crystal; space group; system; method; result; expt.
Li2Ga2Te3S; C2, monoclinic; -; r²SCAN; formation energy per atom -0.84 eV per atom; -
LaCd2SbO6; R3, rhombohedral; -; HSE; formation energy per atom -1.85 eV per atom; -
NbO2(ClO2); P1, triclinic; -; r2SCAN+rVV10; "ρ_calc 3.60 g/cm^3; E_coh 4.78 eV per atom"; -
NaBaLaCl6; P3; -; r2SCAN, of the electrons alone; "birefringence Δn 0.037; refractive index n 1.803"; -
scandium hydride (Sc2H3); P-4m2, tetragonal; -; GGA-PBEsol; formation energy per atom -0.66 eV per atom; -
ilmenite-type NiTiO3; -; -; r2SCAN+U; ρ_calc 4.98 g/cm^3; density = 5.08 g/cm³
intermetallic LiPd2Ga3; P-3m1, trigonal; -; r²SCAN; formation energy per atom -0.53 eV per atom; -
intermetallic LiPd2Cu; R-3m, rhombohedral; -; GGA-PBEsol; V/N 13.3 Å^3/atom; -
lithium tin fluoride (Li2SnF4); C2/m, monoclinic; -; r2SCAN+rVV10; quadrupolar splitting (QS) of tin-119 3.45 mm/s; -
intermetallic Ca2Mg5Pd3; P4/mbm, tetragonal; -; r²SCAN; V/N 21.2 Å^3/atom; -
calcium rhodium phosphide (Ca2Rh3P); R-3m, rhombohedral; -; PBEsol with the coupling to phonons; γ 11.72 mJ/(mol K²); -
AgCrGeS4; C2/m, monoclinic; -; r2SCANh; "energy gap at the r²SCANh level 2.26 eV; minimum direct gap minus fundamental gap from r2SCANh 0.00 eV"; -
potassium lutetium sulfide (KLuS2); R-3m, rhombohedral; -; r²SCAN; magnetic moment 0.00 Bohr magnetons per atom; -
cesium niobium molybdenum oxide (CsNbMoO6); Ima2, orthorhombic; -; HSE; magnetic moment 0.00 Bohr magnetons per atom; -
Cs2SiTe3; C2/m, monoclinic; -; r2SCAN+rVV10; "calculated Kane energy at the minimum direct band gap 0.00 eV; calculated blueshift of the optical absorption onset from the electronic band gap 0.56 eV"; -
intermetallic Nb3ReCo2; Fmm2, orthorhombic; -; PBEsol with the coupling to phonons; γ 28.28 mJ/(mol K²); -
cesium indium oxide (CsInO); C2/m, monoclinic; -; r2SCAN+rVV10; "ρ_calc 5.40 g/cm^3; formation energy ΔE_cp relative to the most competing phases 24 meV/atom; E_coh 3.38 eV per atom"; -
LaOs2Si2; I4/mmm; -; r2SCAN+rVV10; V/N 17.8 Å^3/atom; -
BiOI; R-3m, rhombohedral; -; r2SCAN+rVV10; calculated minimum direct band gap 2.26 eV; BiOI (P4/nmm): smallest direct gap = 1.94 eV (298 K, optical absorption)
AgBiSeS; Cc, monoclinic; -; r2SCAN+D4; "ρ_calc 7.44 g/cm^3; formation energy ΔE_cp relative to the most competing phases 34 meV/atom"; -
magnesium cadmium arsenide (MgCd2As2); P-3m1, trigonal; -; r²SCAN; V/N 22.3 Å^3/atom; -
barium calcium lanthanum antimonide (Ba9Ca3La4Sb12); R3, rhombohedral; -; r2SCAN+rVV10; magnetic moment 0.00 Bohr magnetons per atom; -
CsCl-type ThTe; -; -; r2SCAN+rVV10, harmonic; "lowest Γ-point optical phonon frequency (r2SCAN, negative if imaginary) 117 1/cm; highest zone-centre mode frequency from r²SCAN, neglecting LO–TO splitting 117 1/cm; softest cell-doubling zone-boundary phonon in r2SCAN (imaginary frequencies given as negative) 76 1/cm; largest imaginary phonon frequency (r2SCAN, given as negative, 0 if none) 0 1/cm; maximum phonon frequency (r2SCAN) 132 1/cm; mean phonon wavenumber at the r²SCAN level 102 1/cm"; -
GdIrH6; F-43m; -; HSE; formation energy per atom -0.59 eV per atom; -
beta-Ag3VO4; -; -; r2SCAN+rVV10, averaged at 300 K; avg. m_h* 1.76 m_0; -
zirconium antimonide (ZrSb); Cmcm, orthorhombic; -; r2SCAN+rVV10; "degree of current spin polarization (negative when minority-spin dominated) 0.0 %; √⟨v_F²⟩ 2.39 10⁵ m/s; smallest unscreened plasma frequency for any polarisation direction 1.96 eV; ρ_0λ 30.9 10⁻¹⁶ Ω m²; ρλ figure of merit along the optimum axis 29.7 10⁻¹⁶ Ω m²; highest ρλ among the transport axes 33.2 10⁻¹⁶ Ω m²"; -
Cs3Rb(O2)2; Pmm2; -; r²SCAN; r2SCAN high-frequency relative permittivity 2.92; -
zinc rhodium iridium oxide (ZnRhIrO4); Imma, orthorhombic; temperature: 300; Boltzmann equation in PET-MAD, on a structure that the potential relaxed and DFT didn't; "relative weight of the Wigner coherence term in κ_lat at room temperature (BTE with an ML interatomic potential) 1 %; Γ_4ph/Γ_total of heat-carrying modes (300 K, BTE, ML potential) 7 %; thermal-conductivity-weighted median phonon mean free path at room temperature from the BTE with a machine-learning interatomic potential 113.8 nm"; -
C14 Laves phase YbCd2; -; -; GGA-PBEsol; "electron–phonon coupling constant times mean square phonon energy 21 meV²; logarithmic average phonon frequency ω_log 8.8 meV"; -
KC4N3; Pmmn, orthorhombic; -; HSE; calculated minimum direct band gap 5.07 eV; -
ZnBeS2; I-42d; temperature: 300, bands: hse06, carriers: holes, doping: 19; AMSET (r2SCAN's bands fitted to HSE06's, with spin-orbit coupling); "Fröhlich scattering fraction for holes in the impurity-free crystal at room temperature 86 %; inverse hole lifetime due to polar phonons in the impurity-free crystal at room temperature 49.2 per ps; electrical conductivity σ computed with AMSET for 10¹⁹ cm⁻³ hole doping at room temperature 42 S/cm; Seebeck coefficient calculated with AMSET at room temperature and a hole concentration of 10¹⁹ cm⁻³ 346 uV/K"; -
thallium titanium fluoride (Tl2TiF6); P-3m1, trigonal; -; r2SCAN+rVV10; formation energy per atom -3.02 eV per atom; -